Simulation summary

C$_{7}$H$_{4}$BClF$_{3}$KO [No. 14] by r²SCAN+rVV10 -> single-layer thickness (outermost atoms, center to center) 16.44 Å, bulk interlayer spacing 17.89 Å, shortest distance between atoms in adjacent layers 2.59 Å
rock-salt YTe [Fm-3m], (111) surface, ending in half a plane of Y over Te by r²SCAN+rVV10 -> surface energy per unit area 1.11 J/m2